Computed values

formula; space group; method; result
Ti2NbIn2; C2/m; r²SCAN; "average Bader volume per Ti atom 13.7 Å^3; average Bader volume per Nb atom 20.7 Å^3; average Bader volume per In atom 23.6 Å^3"
rubidium sodium uranium telluride (Rb2NaUTe4); No. 10; r2SCAN+rVV10; "average Bader volume per Rb atom 30.3 Å^3; average Bader volume per Na atom 10.1 Å^3; average Bader volume per U atom 22.5 Å^3; average Bader volume per Te atom 52.1 Å^3"
PbSb4S7; No. 11; r2SCAN+rVV10; "average Bader volume per Pb atom 24.0 Å^3; average Bader volume per Sb atom 22.1 Å^3; average Bader volume per S atom 26.9 Å^3"
BaAg2SiS4; No. 23; r²SCAN; "average Bader volume per Ag atom 21.5 Å^3; average Bader volume per Ba atom 26.3 Å^3; average Bader volume per Si atom 5.7 Å^3; average Bader volume per S atom 27.6 Å^3"
C7H5BrO2; No. 15; r2SCAN+rVV10; "average Bader volume per C atom 9.8 Å^3; average Bader volume per H atom 5.1 Å^3; average Bader volume per O atom 15.9 Å^3; average Bader volume per Br atom 34.3 Å^3"
WNi2Cu intermetallic; No. 123; r²SCAN; "average Bader volume per W atom 13.9 Å^3; average Bader volume per Ni atom 11.4 Å^3; average Bader volume per Cu atom 11.2 Å^3"
Tb4GaSbS9; No. 41; r²SCAN; "average Bader volume per Tb atom 16.1 Å^3; average Bader volume per Ga atom 12.0 Å^3; average Bader volume per Sb atom 21.8 Å^3; average Bader volume per S atom 26.1 Å^3"
Pt9CuGa2 intermetallic; No. 123; r²SCAN; "average Bader volume per Pt atom 16.3 Å^3; average Bader volume per Cu atom 10.0 Å^3; average Bader volume per Ga atom 10.1 Å^3"
CaYNi4 intermetallic; No. 216; r²SCAN; "average Bader volume per Ca atom 12.0 Å^3; average Bader volume per Y atom 14.9 Å^3; average Bader volume per Ni atom 15.8 Å^3"
Ba2InSbTe5; No. 62; r2SCAN+rVV10; "average Bader volume per Ba atom 28.6 Å^3; average Bader volume per In atom 23.4 Å^3; average Bader volume per Sb atom 26.4 Å^3; average Bader volume per Te atom 43.7 Å^3"
C20H20MnN2O8; No. 2; r2SCAN+rVV10; "average Bader volume per N atom 14.1 Å^3; average Bader volume per H atom 5.1 Å^3; average Bader volume per Mn atom 10.1 Å^3; average Bader volume per C atom 9.3 Å^3; average Bader volume per O atom 15.9 Å^3"
Ca10AlTi8TaSi10O50; No. 2; r²SCAN; "average Bader volume per Ca atom 11.9 Å^3; average Bader volume per Al atom 3.2 Å^3; average Bader volume per Ti atom 6.7 Å^3; average Bader volume per Ta atom 8.8 Å^3; average Bader volume per Si atom 2.8 Å^3; average Bader volume per O atom 14.1 Å^3"
iron cobalt silicide (FeCoSi2); No. 4; r²SCAN; "average Bader volume per Fe atom 10.8 Å^3; average Bader volume per Co atom 11.0 Å^3; average Bader volume per Si atom 10.5 Å^3"
hafnium zirconium nitride (HfZr3N); No. 8; r²SCAN; "average Bader volume per Hf atom 27.1 Å^3; average Bader volume per Zr atom 19.3 Å^3; average Bader volume per N atom 11.7 Å^3"
Y7Mg2Co2 intermetallic; No. 44; r²SCAN; "average Bader volume per Y atom 23.4 Å^3; average Bader volume per Mg atom 35.5 Å^3; average Bader volume per Co atom 33.5 Å^3"
sodium chloride (NaCl3); No. 223; r²SCAN; "average Bader volume per Na atom 9.2 Å^3; average Bader volume per Cl atom 24.1 Å^3"
SrPdAl intermetallic; No. 57; r²SCAN; "average Bader volume per Sr atom 20.9 Å^3; average Bader volume per Pd atom 32.2 Å^3; average Bader volume per Al atom 16.2 Å^3"
Rb2Na2BaBi2 intermetallic; No. 166; r2SCAN+rVV10; "average Bader volume per Rb atom 34.0 Å^3; average Bader volume per Na atom 11.9 Å^3; average Bader volume per Ba atom 32.6 Å^3; average Bader volume per Bi atom 71.7 Å^3"
MgCoIn intermetallic; No. 47; r²SCAN; "average Bader volume per Mg atom 7.8 Å^3; average Bader volume per Co atom 23.6 Å^3; average Bader volume per In atom 26.0 Å^3"
Ba2MgIn3Sn4 intermetallic; No. 115; r²SCAN; "average Bader volume per Ba atom 30.9 Å^3; average Bader volume per Mg atom 10.1 Å^3; average Bader volume per In atom 28.5 Å^3; average Bader volume per Sn atom 38.6 Å^3"
hafnium gallium antimonide (Hf2GaSb3); No. 115; r²SCAN; "average Bader volume per Hf atom 15.4 Å^3; average Bader volume per Ga atom 18.6 Å^3; average Bader volume per Sb atom 27.8 Å^3"
Y3VO5(OH)3; P21/m; r2SCAN+U; "average Bader volume per Y atom 12.3 Å^3; average Bader volume per V atom 7.6 Å^3; average Bader volume per O atom 14.0 Å^3; average Bader volume per H atom 2.1 Å^3"
YCuSnSeS2; No. 63; r²SCAN; "average Bader volume per Y atom 14.5 Å^3; average Bader volume per Cu atom 13.3 Å^3; average Bader volume per Sn atom 22.8 Å^3; average Bader volume per Se atom 28.9 Å^3; average Bader volume per S atom 27.6 Å^3"
mercury scandium iodide (HgScI3); No. 12; r2SCAN+rVV10; "average Bader volume per Hg atom 43.6 Å^3; average Bader volume per Sc atom 11.3 Å^3; average Bader volume per I atom 45.8 Å^3"
bismuth manganese selenide (Bi2MnSe4); No. 227; r2SCAN+rVV10; "average Bader volume per Bi atom 23.3 Å^3; average Bader volume per Mn atom 16.1 Å^3; average Bader volume per Se atom 34.5 Å^3"
CdNiRhF6; P-31c; r2SCAN+U; "average Bader volume per Cd atom 14.6 Å^3; average Bader volume per Ni atom 8.7 Å^3; average Bader volume per Rh atom 15.2 Å^3; average Bader volume per F atom 13.3 Å^3"
BaMg4Al intermetallic; No. 51; r²SCAN; "average Bader volume per Ba atom 32.9 Å^3; average Bader volume per Mg atom 19.1 Å^3; average Bader volume per Al atom 58.8 Å^3"
sodium silver plutonium chloride (NaAgPuCl5); No. 15; r2SCAN+U; "average Bader volume per Na atom 10.7 Å^3; average Bader volume per Ag atom 23.9 Å^3; average Bader volume per Pu atom 20.6 Å^3; average Bader volume per Cl atom 34.7 Å^3"
Sr3LaIr8 intermetallic; No. 160; r²SCAN; "average Bader volume per Sr atom 15.6 Å^3; average Bader volume per La atom 19.0 Å^3; average Bader volume per Ir atom 20.3 Å^3"
Na2AgAs; Cmcm; r²SCAN; "average Bader volume per Na atom 10.4 Å^3; average Bader volume per Ag atom 28.9 Å^3; average Bader volume per As atom 41.1 Å^3"
C6H8Cl3NO; No. 14; r2SCAN+rVV10; "average Bader volume per C atom 10.0 Å^3; average Bader volume per H atom 3.8 Å^3; average Bader volume per O atom 20.3 Å^3; average Bader volume per N atom 13.8 Å^3; average Bader volume per Cl atom 32.1 Å^3"
ScMgCu4Zn2 intermetallic; No. 123; r²SCAN; "average Bader volume per Sc atom 10.3 Å^3; average Bader volume per Mg atom 5.4 Å^3; average Bader volume per Cu atom 16.6 Å^3; average Bader volume per Zn atom 15.0 Å^3"